We ran DFT (PBE) on CsCl-type CsAu (uniaxial [110] strain of -1%) and found that its strain energy per atom is 0.205 meV per atom and its σ_uniaxial (tensile > 0) is -0.157 GPa. When In2GeHfO7 [Cm, monoclinic] (+1.5% isotropic strain within the (001) plane) is calculated with DFT (PBE), the volume is 15.0 Å³ per atom.